Calculations on TiSnO4 (I-4m2) with r2SCAN yield an E(VB) − E(VB−1) of 0.29 eV.
Calculations on trisodium dithiophosphate (Na3PO2S2) (Pbca) with r2SCAN yield an E(VB) − E(VB−1) of 0.00 eV.
With r2SCAN, we obtain for Rb5IO6 (C2/m) an E(VB) − E(VB−1) of 0.01 eV.
With r2SCAN, we obtain for Na2SrBe2F8 (R-3m) an E(VB) − E(VB−1) of 0.00 eV.